{"formula": "LaNiIn3Sn", "sg": "Cmcm, orthorhombic", "xc": "r2SCAN meta-GGA", "volume per atom [Å3/atom]": 23.2}
{"formula": "Hg3(BO3)F", "sg": "R3m", "xc": "r²SCAN+rVV10", "volume per atom [Å3/atom]": 13.6}
{"formula": "Li5Al3Si2P2", "sg": "P-4m2, tetragonal", "xc": "HSE06 hybrid DFT", "volume per atom [Å3/atom]": 16.6}
{"formula": "PdPS", "sg": "Pbcn, orthorhombic", "xc": "r²SCAN+rVV10", "volume per atom [Å3/atom]": 18.1}